Crystal	Space group	Functional	Remark	Hole conductivity effective mass (directional harmonic mean) [m_e]
CaZn5O6	P31m	r2SCAN meta-GGA	-	0.866
YScV2O8	I-4	r²SCAN+D3(BJ)	doubtful	1.960